Calculated properties

Task: estimate the HSE result for monoclinic In2Ga4AlAsSb6 (space group Cm, no. 8) (remark: doubtful: it includes the strain energy of another functional's geometry).
Answer: ΔH_mix relative to Ga6AlAsSb6 (Imm2) and In6AlAsSb6 (Imm2) 6.262 meV/atom